1. In3Ga3Sb2P4 (space group Cm), biaxially strained by -1.6% in the (001) plane: CHGNet 0.3.0+D3(BJ) (machine-learned potential) V/N 24 Å³/atom
2. Ba2ScAsS5O (space group I4mm): GGA-PBEsol formation energy per atom -1.5 eV/atom
3. Hf3TiPd2 (space group P4mm), -0.8% biaxial strain in the (001) plane: GGA-PBEsol density of states within about 0.2 eV of the Fermi energy 0.675 states/eV per atom, E_strained − E_unstrained 0.761 meV per atom, average in-plane normal stress (+ tensile, − compressive) -0.887 GPa
4. SnGeSi6 (space group Cm): GAM formation energy per atom 0.1 eV/atom
5. AlInO2 (space group I4mm): HLE17 me* 0.31 mₑ
6. Ti2BC (space group Amm2): GGA-PBEsol incompressibility 250 GPa
7. In3GaSe4 (space group R3m): MACE-MPA-0+D3(BJ) (machine-learned potential) incompressibility 27 GPa
8. SrWO4 (space group P2/c): GGA-PBEsol calculated density 6.706 g/cm³, nearest-neighbor distance averaged over all atoms 1.946 Å, a 5.407 Å, cell parameter along the b axis 5.790 Å, c-axis length 5.331 Å, β (conventional cell) 95.42 deg [observed: SrWO4 (scheelite, I41/a): density 6.35 g/cm³ (calculated from X-ray cell)]